DFT results

Task: estimate the r2SCAN+rVV10 result for a 5-layer stack of WSe2 in AbA BaB CbC BcB CbC stacking (sites lettered from the bottom, anions in capitals).
Answer: spacing between the facing atomic planes of layers 1 and 2 (from the bottom) 3.267 Å, spacing between the facing atomic planes of layers 2 and 3 (from the bottom) 3.275 Å, spacing between the facing atomic planes of layers 3 and 4 (from the bottom) 3.262 Å and spacing between the facing atomic planes of layers 4 and 5 (from the bottom) 3.268 Å

Q: What does r2SCAN+rVV10 give for a 5-layer stack of WS2 in AbA CaC AbA BaB AbA stacking (sites lettered from the bottom, anions in capitals)?
A: The spacing between the facing atomic planes of layers 1 and 2 (from the bottom) is 3.128 Å, the spacing between the facing atomic planes of layers 2 and 3 (from the bottom) is 3.118 Å, the spacing between the facing atomic planes of layers 3 and 4 (from the bottom) is 3.126 Å and the spacing between the facing atomic planes of layers 4 and 5 (from the bottom) is 3.135 Å.

Task: estimate the rev-vdW-DF2 result for a stack of MoSe2, WSe2 and WSe2 (bottom to top) in AbA CaC BcB stacking (sites lettered from the bottom, anions in capitals, strained to a common lattice) (remark: not checked against measurements).
Answer: spacing between the facing atomic planes of layers 1 and 2 (from the bottom) 3.164 Å and spacing between the facing atomic planes of layers 2 and 3 (from the bottom) 3.184 Å

Q: What does rev-vdW-DF2 give for a 4-layer MoS$_2$ film with an AbA/BcB/AbA/BaB stacking sequence (sites lettered from the bottom, anions in capitals) (remark: not checked against measurements)?
A: The spacing between the facing atomic planes of layers 1 and 2 (from the bottom) is 3.018 Å, the spacing between the facing atomic planes of layers 2 and 3 (from the bottom) is 3.017 Å and the spacing between the facing atomic planes of layers 3 and 4 (from the bottom) is 3.041 Å.

Q: What does rev-vdW-DF2 give for a WS$_2$–MoS$_2$–WS$_2$ trilayer slab with atomic planes in the sequence AbA BcB CaC from bottom to top (sites lettered from the bottom, anions in capitals, strained to a common lattice) (remark: not checked against measurements)?
A: The spacing between the facing atomic planes of layers 1 and 2 (from the bottom) is 3.030 Å and the spacing between the facing atomic planes of layers 2 and 3 (from the bottom) is 3.035 Å.

Task: estimate the optB86b-vdW result for a 3-layer stack of GaSe in AbbA BaaB AbbA stacking (sites lettered from the bottom, anions in capitals) (remark: not checked against measurements).
Answer: spacing between the facing atomic planes of layers 1 and 2 (from the bottom) 3.239 Å and spacing between the facing atomic planes of layers 2 and 3 (from the bottom) 3.239 Å

Q: What does r2SCAN+rVV10 give for an 8-layer stack of MoSe2 in AbA BcB CaC AbA BcB CaC AbA BcB stacking (sites lettered from the bottom, anions in capitals)?
A: The spacing between the facing atomic planes of layers 1 and 2 (from the bottom) is 3.252 Å, the spacing between the facing atomic planes of layers 2 and 3 (from the bottom) is 3.245 Å, the spacing between the facing atomic planes of layers 3 and 4 (from the bottom) is 3.244 Å, the spacing between the facing atomic planes of layers 4 and 5 (from the bottom) is 3.243 Å, the spacing between the facing atomic planes of layers 5 and 6 (from the bottom) is 3.243 Å and the spacing between the facing atomic planes of layers 6 and 7 (from the bottom) is 3.245 Å.

Task: estimate the rev-vdW-DF2 result for a 4-layer stack of BN in Ab Ca Ac Ca stacking (sites lettered from the bottom, anions in capitals) (remark: not checked against measurements).
Answer: spacing between the facing atomic planes of layers 1 and 2 (from the bottom) 3.269 Å, spacing between the facing atomic planes of layers 2 and 3 (from the bottom) 3.272 Å and spacing between the facing atomic planes of layers 3 and 4 (from the bottom) 3.285 Å

Q: What does LDA give for a 4-layer stack of InSe in AbbA BccB AbbA BccB stacking (sites lettered from the bottom, anions in capitals) (remark: not checked against measurements)?
A: The spacing between the facing atomic planes of layers 1 and 2 (from the bottom) is 2.866 Å, the spacing between the facing atomic planes of layers 2 and 3 (from the bottom) is 2.867 Å and the spacing between the facing atomic planes of layers 3 and 4 (from the bottom) is 2.868 Å.

Q: What does r2SCAN+rVV10 give for a 4-layer stack of H-MoTe2 in AbA BcB CaC AcA stacking (sites lettered from the bottom, anions in capitals)?
A: The spacing between the facing atomic planes of layers 1 and 2 (from the bottom) is 3.568 Å, the spacing between the facing atomic planes of layers 2 and 3 (from the bottom) is 3.564 Å and the spacing between the facing atomic planes of layers 3 and 4 (from the bottom) is 3.527 Å.

Q: What does LDA give for a stack of α-In2Se3-type In2S3 (fourfold side down), α-In2Se3-type In2S3 (fourfold side up) and α-In2Se3-type In2S3 (fourfold side down) (bottom to top) in AbBcA BaCcB CaAbC stacking (sites lettered from the bottom, anions in capitals) (remark: not checked against measurements)?
A: The spacing between the facing atomic planes of layers 1 and 2 (from the bottom) is 2.763 Å and the spacing between the facing atomic planes of layers 2 and 3 (from the bottom) is 2.825 Å.

Task: estimate the LDA result for a 3-layer stack of GaS in AbbA BaaB AbbA stacking (sites lettered from the bottom, anions in capitals) (remark: not checked against measurements).
Answer: spacing between the facing atomic planes of layers 1 and 2 (from the bottom) 3.055 Å and spacing between the facing atomic planes of layers 2 and 3 (from the bottom) 3.055 Å

Task: estimate the rev-vdW-DF2 result for a stack of α-In2Se3 (fourfold side down), α-In2Se3 (fourfold side down) and α-In2Se3 (fourfold side up) (bottom to top) in AbBcA CaAbC BaCcB stacking (sites lettered from the bottom, anions in capitals) (remark: not checked against measurements; rough, as the gap is nearly or fully closed).
Answer: spacing between the facing atomic planes of layers 1 and 2 (from the bottom) 3.041 Å and spacing between the facing atomic planes of layers 2 and 3 (from the bottom) 2.907 Å